First-principles data

We ran DFT (r2SCAN) on a Ga atom (bonded to 4 O; 3.77 Å from the defect) at an O vacancy (charge 0; the missing O was bonded to 3 Ga; nearest metals Ga at 1.5 Å, Ga at 1.6 Å, Ga at 2.2 Å, Ga at 3.4 Å and Ga at 3.5 Å) in amorphous Ga₂O₃ (remark: such values missed their lab check; a learned potential made the glass) and found that its quadrupole coupling C_Q of ⁷¹Ga is 15.7 MHz and its field-gradient asymmetry η is 0.26.

When a Ga atom (bonded to 4 O; 3.97 Å from the defect) at an O vacancy (charge +2; the missing O was bonded to 3 In and 1 Ga; nearest metals Ga at 2.2 Å, In at 2.2 Å, In at 2.3 Å, In at 2.6 Å and Ga at 3.4 Å) in amorphous InGaZnO₄ is calculated with LAK on r2SCAN geometries (remark: such values missed their lab check; a learned potential made the glass), the quadrupole coupling C_Q of ⁷¹Ga is 18.2 MHz.